Calculated properties

When Au6MgY (C2/m) is calculated with r²SCAN, the absorption cross section per particle volume (C_abs/V) for a small sphere immersed in water, 400 to 700 nm is 26 μm²/μm³ and the absorption cross section per particle volume (C_abs/V) for a small sphere immersed in water, 700 to 1350 nm is 3.3 μm²/μm³.
We ran r²SCAN on Pt3Rh5 (Cmmm) and found that its CIELAB lightness is 92, its CIELAB a* is 0.00, its b* (CIELAB color) is 3 and its C*ab is 3.
We ran r²SCAN on Sr2PdGa3Ge4 (P-4m2) and found that its mean Bader basin volume V_Bader of Sr is 19.2 Å3, its mean Bader basin volume V_Bader of Pd is 22.4 Å3, its mean Bader basin volume V_Bader of Ga is 18.9 Å3 and its mean Bader basin volume V_Bader of Ge is 23.1 Å3.
We ran r²SCAN on Au3LaPt2 (Imm2) and found that its formation energy per atom is -0.7 eV atom⁻¹.
When IrLa4Mg (F-43m) is calculated with r²SCAN, the mean Bader charge on lanthanum atoms is 0.76 e, the mean Bader charge on magnesium atoms is -0.68 e and the mean Bader charge on iridium atoms is -2.20 e.
When Ru7IrO16 (Immm) is calculated with HSE, the maximum magnitude of the atomic-sphere moment μ(Ru) is 1.07 μB and the maximum magnitude of the atomic-sphere moment μ(Ir) is 0.41 μB.
When AcNbO4 (I4_1/a) is calculated with HSE, the computed bandgap is 6.0 eV.
We ran r2SCAN+U on FePaAsO5 (C2/c) and found that its formation energy per atom is -2.3 eV atom⁻¹.